PET-OMat-S (machine-learned potential) run on Mn2Co4AlGe [R-3m] finished: bulk modulus = 215 GPa